| Compound | Space group | Method | Result |
|---|---|---|---|
| CaCu2Sn2 | C2/m, No. 12 | r²SCAN+rVV10, from the Fermi surface | mean plasma frequency 5.22 eV |
| PN5S3F2 | R3m, No. 160 | r²SCAN+rVV10 | bulk modulus 12 GPa |